crystal & system & functional & remark & result \\
\hline
α-cristobalite SiO2(101) with 4.9 Si-CH3 per nm² & etch step (*O)3Si(CH3) + H2O(g) → (*O)2Si(CH3)(OH) + *OH (H2O breaking the Si-O back bond), cell area 1.63 nm² & transition-state theory on rev-vdW-DF2//r2SCAN+rVV10 & r2SCAN+rVV10 missed its lab check on barriers; a lower path may exist & base-10 logarithm of the reaction rate in s⁻¹ per unoccupied site, starting from the gaseous reactant at 1 Torr and 25 °C -22.1; base-10 logarithm of the reaction rate in s⁻¹ per unoccupied site, starting from the gaseous reactant at 1 Torr and 250 °C -11.9; base-10 logarithm of the reaction rate in s⁻¹ per unoccupied site, starting from the gaseous reactant at 1 Torr and 600 °C -6.4; log10 of the elementary-step rate constant in s⁻¹ from the adsorbed state at T = 25 °C -16.6; log10 of the elementary-step rate constant in s⁻¹ from the adsorbed state at T = 250 °C -4.6; log10 of the elementary-step rate constant in s⁻¹ from the adsorbed state at T = 600 °C 1.8 \\
Si(110) surface with each topmost Si atom bonded to one H atom & etch step (*Si)(*SiH)2SiH + HF(g) → (*SiH)2SiHF + *SiH (HF breaking the Si-Si back bond), cell area 1.25 nm² & transition-state theory on RPBE//r2SCAN+rVV10 & r2SCAN+rVV10 missed its lab check on barriers & base-10 logarithm of the reaction rate in s⁻¹ per unoccupied site, starting from the gaseous reactant at 1 Torr and 25 °C -29.5; base-10 logarithm of the reaction rate in s⁻¹ per unoccupied site, starting from the gaseous reactant at 1 Torr and 250 °C -15.4; base-10 logarithm of the reaction rate in s⁻¹ per unoccupied site, starting from the gaseous reactant at 1 Torr and 600 °C -7.8 \\